Relaxed structures from a DFT study of a neutral Sn atom on Al's site in clean AlN(10-10)

They can include metastable forms and reference structures, such as a clean host or a free molecule. Learned potentials proposed many of the starting structures, and made any amorphous part.

A slab (Al79H16N80Sn, net moment 1 μB), relaxed in r2SCAN+rVV10 with the first 48 atoms held:
176
Lattice="12.4152 0 0 0 9.9456 0 0 0 25" pbc="T T F"
H 0 4.48 6
H 3.104 4.48 6
H 6.208 4.48 6
H 9.311 4.48 6
H 0 9.453 6
H 3.104 9.453 6
H 6.208 9.453 6
H 9.311 9.453 6
H 0 2.213 6.542
H 3.104 2.213 6.542
H 6.208 2.213 6.542
H 9.311 2.213 6.542
H 0 7.186 6.542
H 3.104 7.186 6.542
H 6.208 7.186 6.542
H 9.311 7.186 6.542
Al 0 0 7.501
Al 3.104 0 7.501
Al 6.208 0 7.501
Al 9.311 0 7.501
N 0 1.898 7.501
N 3.104 1.898 7.501
N 6.208 1.898 7.501
N 9.311 1.898 7.501
Al 0 4.973 7.501
Al 3.104 4.973 7.501
Al 6.208 4.973 7.501
Al 9.311 4.973 7.501
N 0 6.871 7.501
N 3.104 6.871 7.501
N 6.208 6.871 7.501
N 9.311 6.871 7.501
Al 1.552 2.486 8.397
Al 4.656 2.486 8.397
Al 7.76 2.486 8.397
Al 10.863 2.486 8.397
N 1.552 4.385 8.397
N 4.656 4.385 8.397
N 7.76 4.385 8.397
N 10.863 4.385 8.397
Al 1.552 7.459 8.397
Al 4.656 7.459 8.397
Al 7.76 7.459 8.397
Al 10.863 7.459 8.397
N 1.552 9.357 8.397
N 4.656 9.357 8.397
N 7.76 9.357 8.397
N 10.863 9.357 8.397
N 1.55 1.881 10.178
N 4.656 1.88 10.177
N 7.762 1.881 10.178
N 10.863 1.88 10.178
Al 1.548 4.948 10.184
Al 4.656 4.949 10.184
Al 7.763 4.948 10.184
Al 10.863 4.949 10.185
N 1.549 6.852 10.174
N 4.656 6.854 10.177
N 7.763 6.852 10.174
N 10.863 6.853 10.175
Al 1.544 9.924 10.179
Al 4.656 9.923 10.18
Al 7.768 9.924 10.179
Al 10.863 9.922 10.186
Al 3.101 2.473 11.08
Al 6.21 2.473 11.08
Al 9.314 2.471 11.09
Al 12.413 2.471 11.09
N -0.001 4.366 11.09
N 3.103 4.366 11.087
N 6.209 4.366 11.087
N 9.313 4.366 11.09
Al 3.099 7.442 11.076
Al 6.213 7.442 11.076
Al 9.314 7.442 11.084
Al 12.413 7.442 11.084
N -0.001 9.34 11.094
N 3.097 9.339 11.074
N 6.214 9.339 11.074
N 9.312 9.34 11.094
Al 3.075 9.933 12.848
Al 6.237 9.933 12.848
N 0 1.877 12.882
N 3.108 1.883 12.878
N 6.204 1.883 12.878
N 9.311 1.877 12.883
Al 3.09 4.955 12.877
Al 6.222 4.955 12.877
Al 9.316 4.951 12.884
Al 12.411 4.951 12.884
N 3.091 6.85 12.867
N 6.22 6.85 12.867
N 9.314 6.853 12.874
N 12.413 6.853 12.873
Al 9.318 9.925 12.889
Al 12.409 9.925 12.889
Al 4.656 2.522 13.747
Al 4.656 7.392 13.745
N 4.656 9.297 13.666
Al 1.55 2.471 13.785
Al 7.761 2.471 13.785
Al 10.863 2.468 13.788
N 1.548 4.363 13.772
N 4.656 4.403 13.767
N 7.764 4.363 13.772
N 10.863 4.363 13.778
Al 1.544 7.443 13.774
Al 7.767 7.443 13.774
Al 10.863 7.44 13.778
N 1.555 9.344 13.787
N 7.757 9.344 13.787
N 10.863 9.338 13.789
N 1.563 1.879 15.582
N 7.748 1.879 15.582
N 10.863 1.872 15.585
N 4.656 2.008 15.57
Al 1.535 4.938 15.581
Al 7.777 4.938 15.581
Al 10.863 4.934 15.591
Al 4.656 4.954 15.593
N 1.531 6.838 15.558
N 7.78 6.838 15.558
N 10.863 6.84 15.568
N 4.656 6.886 15.572
Al 1.498 9.928 15.599
Sn 4.656 9.902 15.631
Al 7.813 9.928 15.599
Al 10.863 9.916 15.604
Al 9.32 7.443 16.444
Al 12.406 7.443 16.444
Al 0.004 2.473 16.465
Al 3.089 2.534 16.505
Al 6.222 2.534 16.505
Al 9.307 2.473 16.465
N 3.093 4.404 16.451
N 6.218 4.404 16.451
N 9.316 4.355 16.463
N 12.411 4.356 16.463
Al 3.066 7.381 16.465
Al 6.246 7.381 16.465
N 2.975 9.276 16.548
N 6.336 9.276 16.548
N 9.328 9.33 16.485
N 12.399 9.33 16.485
N 0.008 1.841 18.299
N 3.117 1.848 18.269
N 6.194 1.847 18.27
N 9.304 1.841 18.299
Al 0.003 4.907 18.346
Al 9.309 4.907 18.346
N 3.083 6.798 18.278
N 6.228 6.798 18.278
N 9.314 6.81 18.268
N 12.413 6.81 18.268
Al 3.108 4.899 18.357
Al 6.203 4.899 18.357
Al 3.084 9.915 18.449
Al 6.228 9.915 18.449
Al 9.315 9.889 18.381
Al 12.412 9.889 18.381
Al 10.864 2.578 18.94
Al 1.544 7.539 18.941
Al 4.656 7.499 18.915
Al 7.768 7.539 18.941
Al 10.863 7.542 18.927
Al 1.58 2.562 18.982
Al 7.732 2.562 18.982
N 1.547 4.323 19.099
N 4.656 4.342 19.07
N 7.764 4.323 19.099
N 10.863 4.331 19.104
N 4.656 9.249 19.067
N 10.863 9.289 19.128
N 1.533 9.286 19.162
N 7.779 9.286 19.162
Al 4.656 2.539 19.253

A slab (Al79H16N80Sn, net moment 1 μB), relaxed in r2SCAN+rVV10 with the first 48 atoms held:
176
Lattice="12.4152 0 0 0 9.9456 0 0 0 25" pbc="T T F"
H 0 4.48 6
H 3.104 4.48 6
H 6.208 4.48 6
H 9.311 4.48 6
H 0 9.453 6
H 3.104 9.453 6
H 6.208 9.453 6
H 9.311 9.453 6
H 0 2.213 6.542
H 3.104 2.213 6.542
H 6.208 2.213 6.542
H 9.311 2.213 6.542
H 0 7.186 6.542
H 3.104 7.186 6.542
H 6.208 7.186 6.542
H 9.311 7.186 6.542
Al 0 0 7.501
Al 3.104 0 7.501
Al 6.208 0 7.501
Al 9.311 0 7.501
N 0 1.898 7.501
N 3.104 1.898 7.501
N 6.208 1.898 7.501
N 9.311 1.898 7.501
Al 0 4.973 7.501
Al 3.104 4.973 7.501
Al 6.208 4.973 7.501
Al 9.311 4.973 7.501
N 0 6.871 7.501
N 3.104 6.871 7.501
N 6.208 6.871 7.501
N 9.311 6.871 7.501
Al 1.552 2.486 8.397
Al 4.656 2.486 8.397
Al 7.76 2.486 8.397
Al 10.863 2.486 8.397
N 1.552 4.385 8.397
N 4.656 4.385 8.397
N 7.76 4.385 8.397
N 10.863 4.385 8.397
Al 1.552 7.459 8.397
Al 4.656 7.459 8.397
Al 7.76 7.459 8.397
Al 10.863 7.459 8.397
N 1.552 9.357 8.397
N 4.656 9.357 8.397
N 7.76 9.357 8.397
N 10.863 9.357 8.397
N 1.557 1.885 10.184
N 4.651 1.885 10.184
N 7.759 1.878 10.178
N 10.864 1.878 10.178
Al 7.764 4.948 10.188
Al 10.859 4.948 10.188
Al 1.537 4.952 10.184
Al 4.67 4.952 10.184
N 1.54 6.851 10.173
N 4.667 6.85 10.173
N 7.761 6.855 10.175
N 10.862 6.855 10.175
Al 1.521 9.931 10.161
Al 4.687 9.931 10.161
Al 7.767 9.921 10.189
Al 10.856 9.921 10.189
N 3.104 9.296 10.982
Al 3.104 2.527 11.061
Al 6.215 2.473 11.096
Al 9.311 2.469 11.098
Al 12.407 2.473 11.096
N 3.104 4.406 11.088
N 6.211 4.364 11.091
N 9.311 4.364 11.092
N 12.411 4.364 11.091
Al 3.104 7.388 11.066
Al 6.216 7.441 11.093
Al 9.311 7.439 11.095
Al 12.406 7.441 11.093
N 0.001 9.344 11.102
N 6.206 9.344 11.102
N 9.311 9.338 11.099
N 0.001 1.879 12.885
N 6.206 1.879 12.885
N 9.311 1.874 12.886
N 3.104 2.016 12.884
Al 6.228 4.95 12.891
Al 9.311 4.943 12.897
Al 12.395 4.95 12.89
Al 3.104 4.966 12.901
N 6.226 6.843 12.873
N 9.311 6.843 12.877
N 12.397 6.843 12.873
N 3.104 6.89 12.885
Sn 3.104 9.911 12.925
Al 6.269 9.93 12.902
Al 9.311 9.922 12.904
Al 12.354 9.93 12.902
Al 1.513 2.524 13.819
Al 4.695 2.524 13.819
Al 7.766 2.464 13.81
Al 10.857 2.464 13.81
N 1.542 4.401 13.779
N 4.665 4.401 13.779
N 7.764 4.356 13.783
N 10.859 4.356 13.783
Al 1.514 7.377 13.812
Al 4.693 7.377 13.812
Al 7.772 7.433 13.795
Al 10.851 7.433 13.795
N 7.779 9.33 13.799
N 10.843 9.33 13.799
N 1.428 9.282 13.858
N 4.78 9.282 13.858
N 1.549 1.866 15.567
N 4.659 1.865 15.566
N 7.754 1.865 15.595
N 10.868 1.865 15.596
Al 1.546 4.932 15.622
Al 4.662 4.932 15.623
Al 7.761 4.926 15.607
Al 10.862 4.926 15.607
N 1.543 6.831 15.591
N 4.664 6.831 15.591
N 7.762 6.834 15.576
N 10.861 6.835 15.576
Al 7.767 9.91 15.627
Al 10.856 9.909 15.627
Al 1.524 9.918 15.675
Al 4.684 9.917 15.675
N 3.103 4.348 16.441
Al 0.015 2.462 16.502
Al 3.105 2.467 16.479
Al 6.192 2.461 16.504
Al 9.311 2.463 16.478
N 6.214 4.344 16.463
N 9.311 4.349 16.471
N 12.409 4.344 16.464
Al 3.104 7.436 16.456
Al 6.218 7.436 16.469
Al 9.311 7.435 16.46
Al 12.405 7.436 16.469
N 3.104 9.32 16.453
N 6.228 9.321 16.501
N 9.311 9.32 16.491
N 12.395 9.322 16.501
N 3.105 1.825 18.234
N 0.026 1.835 18.318
N 6.181 1.835 18.317
N 9.311 1.83 18.305
Al 3.104 4.884 18.339
N 3.103 6.787 18.253
N 6.22 6.789 18.274
N 9.312 6.799 18.28
N 12.404 6.79 18.276
Al 0.006 4.885 18.358
Al 6.201 4.884 18.357
Al 9.311 4.897 18.362
Al 0.002 9.886 18.404
Al 3.105 9.892 18.389
Al 6.204 9.887 18.405
Al 9.311 9.876 18.388
Al 1.555 7.502 18.927
Al 4.653 7.498 18.926
Al 7.759 7.53 18.941
Al 10.864 7.53 18.941
Al 7.74 2.558 18.961
Al 10.88 2.559 18.96
Al 1.613 2.531 19.128
Al 4.595 2.53 19.149
N 1.556 4.32 19.08
N 4.652 4.322 19.078
N 7.761 4.314 19.111
N 10.862 4.314 19.111
N 4.652 9.246 19.1
N 1.555 9.251 19.102
N 7.762 9.279 19.139
N 10.861 9.279 19.139
